cubic LiIrAl₂ [Fm3̄m, #225] by PBE+SOC => electronic DOS in a window of about ±0.2 eV centered on the Fermi energy 0.393 states/eV per atom, avg. Fermi velocity vF 7.259 10⁵ m/s